Computed values

amorphous oxide with a metal composition of In:Ga:Zn = 4:1:1, hydroxyl's H at interstitial H (charge +1)
functional: HSE06 on r2SCAN geometries
remark: such values missed their lab check, which had only other elements; a learned potential made the glass; some sites aren't minima in HSE06; some sites include a lasting rearrangement of the glass
average absolute value of C_Q(²H) across the 6 O–H sites whose O has 2 In and 1 Zn bonded neighbors: 0.217 MHz
²H NQCC magnitude abs(C_Q), averaged over the 11 sites where its O is bonded to 3 In: 0.247 MHz

amorphous oxide with a metal composition of In:Ga:Zn = 3:2:1, hydroxyl's H at interstitial H (charge -1; with two electrons trapped on metals)
functional: r²SCAN
remark: such values missed their lab check, which had only other elements; a learned potential made the glass; most sites may ionize in a larger cell; some sites aren't minima in HSE06; some sites include a lasting rearrangement of the glass; most sites are probably less stable than at charge +1
²H NQCC magnitude abs(C_Q), averaged over the 3 sites where its O is bonded to 3 In: 0.257 MHz
average absolute value of C_Q(²H) across the 6 O–H sites whose O has 1 In and 1 Ga bonded neighbors: 0.250 MHz
size of the quadrupole coupling C_Q of ²H (mean over the 3 sites where its O is bonded to 1 In, 1 Ga and 1 Zn): 0.244 MHz

amorphous oxide with a metal composition of In:Ga:Zn = 1:1:4, H on metal at an O vacancy holding one H (charge +1)
functional: HSE06 on r2SCAN geometries
remark: such values missed their lab check, which had only other elements; a learned potential made the glass; some sites include a lasting rearrangement of the glass
mean absolute value of C_Q(H-2) over the 3 sites bonded to 3 Zn: 0.041 MHz

a-InGaZnO4 obtained at a quenching rate of 3 K ps⁻¹, H on metal at interstitial H (charge -1)
functional: HSE06 on r2SCAN geometries
remark: such values missed their lab check, which had only other elements; a learned potential made the glass; most sites include a lasting rearrangement of the glass; most sites probably have a lower form
mean abs(C_Q) for ²H over 31 sites: 0.055 MHz
minimum magnitude of the ²H quadrupolar coupling constant C_Q over 31 sites: 0.029 MHz
max abs(C_Q) for ²H over 31 sites: 0.091 MHz
variability (1 SD) in the magnitude of the ²H QCC (C_Q) across 31 sites: 0.017 MHz
average absolute quadrupolar coupling constant C_Q of H-2, 7 sites bonded to 1 Ga and 1 Zn: 0.069 MHz
mean absolute value of C_Q(H-2) over the 3 sites bonded to 1 In: 0.056 MHz

amorphous oxide with a metal composition of In:Ga:Zn = 2:1:1, H on metal at an O vacancy holding two H (charge +2)
functional: HSE06 on r2SCAN geometries
remark: such values missed their lab check, which had only other elements; a learned potential made the glass; some sites include a lasting rearrangement of the glass
mean abs(C_Q) for ²H over 8 sites: 0.050 MHz
minimum magnitude of the ²H quadrupolar coupling constant C_Q over 8 sites: 0.028 MHz
max abs(C_Q) for ²H over 8 sites: 0.087 MHz
variability (1 SD) in the magnitude of the ²H QCC (C_Q) across 8 sites: 0.025 MHz

amorphous oxide with a metal composition of In:Ga:Zn = 3:1:1, H on metal at interstitial H (charge -1)
functional: r²SCAN
remark: such values missed their lab check, which had only other elements; a learned potential made the glass; some sites aren't minima in HSE06; some sites include a lasting rearrangement of the glass; most sites probably have a lower form
mean abs(C_Q) for ²H over 32 sites: 0.054 MHz
minimum magnitude of the ²H quadrupolar coupling constant C_Q over 32 sites: 0.027 MHz
max abs(C_Q) for ²H over 32 sites: 0.103 MHz
variability (1 SD) in the magnitude of the ²H QCC (C_Q) across 32 sites: 0.017 MHz
mean absolute value of C_Q(H-2) over the 14 sites bonded to 2 In: 0.045 MHz
average absolute quadrupolar coupling constant C_Q of H-2, 4 sites bonded to 1 In and 1 Ga: 0.070 MHz

amorphous In-Ga-Zn oxide (In:Ga:Zn = 2:1:2), H on metal at an O vacancy holding two H (charge 0)
functional: r²SCAN
remark: such values missed their lab check, which had only other elements; a learned potential made the glass; some sites include a lasting rearrangement of the glass
mean abs(C_Q) for ²H over 14 sites: 0.060 MHz
minimum magnitude of the ²H quadrupolar coupling constant C_Q over 14 sites: 0.027 MHz
max abs(C_Q) for ²H over 14 sites: 0.087 MHz
variability (1 SD) in the magnitude of the ²H QCC (C_Q) across 14 sites: 0.016 MHz

amorphous Ga-Zn-O with Ga:Zn = 2:1, H on metal at an O vacancy holding two H (charge +2)
functional: LAK on r2SCAN geometries
remark: such values missed their lab check, which had only other elements; a learned potential made the glass; some sites include a lasting rearrangement of the glass
mean abs(C_Q) for ²H over 8 sites: 0.077 MHz
minimum magnitude of the ²H quadrupolar coupling constant C_Q over 8 sites: 0.059 MHz
max abs(C_Q) for ²H over 8 sites: 0.096 MHz
variability (1 SD) in the magnitude of the ²H QCC (C_Q) across 8 sites: 0.013 MHz
mean absolute value of C_Q(H-2) over the 4 sites bonded to 2 Ga: 0.070 MHz
average absolute quadrupolar coupling constant C_Q of H-2, 4 sites bonded to 1 Ga and 1 Zn: 0.084 MHz

amorphous oxide with a metal composition of In:Ga:Zn = 5:1:3, H on metal at interstitial H (charge -1)
functional: HSE06 on r2SCAN geometries
remark: such values missed their lab check, which had only other elements; a learned potential made the glass; some sites include a lasting rearrangement of the glass; most sites probably have a lower form
mean abs(C_Q) for ²H over 24 sites: 0.053 MHz
minimum magnitude of the ²H quadrupolar coupling constant C_Q over 24 sites: 0.023 MHz
max abs(C_Q) for ²H over 24 sites: 0.099 MHz
variability (1 SD) in the magnitude of the ²H QCC (C_Q) across 24 sites: 0.021 MHz
mean absolute value of C_Q(H-2) over the 8 sites bonded to 2 In: 0.053 MHz
average absolute quadrupolar coupling constant C_Q of H-2, 8 sites bonded to 1 In and 1 Zn: 0.057 MHz

amorphous In-Ga-Zn oxide (In:Ga:Zn = 2:1:3), H on metal at interstitial H (charge -1)
functional: HSE06 on r2SCAN geometries
remark: such values missed their lab check, which had only other elements; a learned potential made the glass; some sites aren't minima in HSE06; some sites include a lasting rearrangement of the glass; most sites probably have a lower form
mean abs(C_Q) for ²H over 28 sites: 0.064 MHz
minimum magnitude of the ²H quadrupolar coupling constant C_Q over 28 sites: 0.027 MHz
max abs(C_Q) for ²H over 28 sites: 0.095 MHz
variability (1 SD) in the magnitude of the ²H QCC (C_Q) across 28 sites: 0.018 MHz
average absolute quadrupolar coupling constant C_Q of H-2, 3 sites bonded to 1 Ga and 1 Zn: 0.071 MHz
mean absolute value of C_Q(H-2) over the 4 sites bonded to 1 In: 0.051 MHz

amorphous In-Ga-Zn oxide (In:Ga:Zn = 1:4:1), hydroxyl's H at interstitial H (charge -1; with two electrons trapped on metals)
functional: r²SCAN
remark: such values missed their lab check, which had only other elements; a learned potential made the glass; some sites may ionize in a larger cell; some sites aren't minima in HSE06; most sites include a lasting rearrangement of the glass; most sites are probably less stable than at charge +1
mean abs(C_Q) for ²H over 34 sites: 0.237 MHz
minimum magnitude of the ²H quadrupolar coupling constant C_Q over 34 sites: 0.089 MHz
max abs(C_Q) for ²H over 34 sites: 0.314 MHz
variability (1 SD) in the magnitude of the ²H QCC (C_Q) across 34 sites: 0.054 MHz
²H NQCC magnitude abs(C_Q), averaged over the 7 sites where its O is bonded to 2 Ga: 0.221 MHz
average absolute value of C_Q(²H) across the 7 O–H sites whose O has 1 In and 1 Ga bonded neighbors: 0.251 MHz

amorphous oxide with a metal composition of In:Ga:Zn = 3:1:2, H on metal at interstitial H (charge -1)
functional: r²SCAN
remark: such values missed their lab check, which had only other elements; a learned potential made the glass; some sites aren't minima in HSE06; some sites include a lasting rearrangement of the glass; most sites probably have a lower form
average absolute quadrupolar coupling constant C_Q of H-2, 10 sites bonded to 1 In and 1 Zn: 0.051 MHz
mean absolute value of C_Q(H-2) over the 3 sites bonded to 2 Zn: 0.064 MHz

amorphous In-Zn-O with In:Zn = 1:2, hydroxyl's H at an O vacancy holding two H (charge +2)
functional: HSE06 on r2SCAN geometries
remark: such values missed their lab check, which had only other elements; a learned potential made the glass
mean abs(C_Q) for ²H over 7 sites: 0.242 MHz
minimum magnitude of the ²H quadrupolar coupling constant C_Q over 7 sites: 0.187 MHz
max abs(C_Q) for ²H over 7 sites: 0.298 MHz
variability (1 SD) in the magnitude of the ²H QCC (C_Q) across 7 sites: 0.044 MHz